At the PET-OMat-S (machine-learned potential) level, FeMoCo16 (space group C2/m, #12) shows a shear modulus (Hill average) of 90.43 GPa, a Young's modulus (Hill average) of 231.9 GPa, a highest zone-centre vibration of the computed cell of 260.0 cm⁻¹, an energy of mixing from FeCo8 and MoCo8 in the I4/mmm structure of 7.266 meV/atom, a Poisson's ratio (Hill average) of 0.282 and a longitudinal speed of sound in a polycrystal of 5.726 km/s.